Computed values

compound & space group & theory & remark & energy of mixing from TiVO4 and TiHfO4 in the Pmn21 structure [meV/atom] \\
\hline
monoclinic Ti$_2$HfVO$_8$ & Pm & revTPSS & doubtful: it includes the strain energy of another functional's geometry & 4.165 \\